Calculations on a Mg–N defect pair (Mg_Ga–N_O) in monoclinic gallium sesquioxide (charge +3, spin 1/2, on the O site with 3 Ga at a mean 1.91 Å and the Ga site with 6 O at a mean 2.00 Å, about C1 symmetry, nucleus: Ga with 6 O at 1.89 to 2.25 Å, 3.01 Å from the atom with the most spin) with DD-PBE0 on HSE06 geometries (remark: the isotropic part lacks core polarization) yield a ⁶⁹Ga isotropic hyperfine coupling of 7.32 MHz and an axial hyperfine coupling constant b of ⁶⁹Ga (with A∥ = a + 2b) of 1.00 MHz.
Calculations on Cd on Ga's site next to In on Ga's site in wurtzite GaN (P63mc) (charge +1, spin 1, about C1 symmetry, nucleus: Ga with 4 N at 1.93 to 1.95 Å, 5.19 Å from the atom with the most spin) with DD-PBE0 on HSE06 geometries (remark: the isotropic part lacks core polarization) yield a ⁶⁹Ga isotropic hyperfine coupling of -39.7 MHz and an axial hyperfine coupling constant b of ⁶⁹Ga (with A∥ = a + 2b) of 0.94 MHz.